- monoclinic ZnCoGe2O6 in P21/c: r2SCAN+U density of states effective mass for electrons 0.33 m_0, effective density of states for electrons at T = 300 K 4.8e+18 cm⁻³, energy separation to the next conduction band of the same spin 1.32 eV, hole effective mass 15 m_0, effective hole mass for density of states calculations 8.5 m_0, 300 K effective density of valence-band states N_V 6.2e+20 cm⁻³
- orthorhombic NbIrSi in Pnma: r²SCAN Nb 4d orbital occupancy per atom 4.3, centroid of the occupied Nb 4d PDOS (E_F = 0) -2.87 eV, Ir 5d orbital occupancy per atom 8.0, centroid of the occupied Ir 5d PDOS (E_F = 0) -3.89 eV, Si 3p orbital occupancy per atom 2.9, centroid of the occupied Si 3p PDOS (E_F = 0) -4.64 eV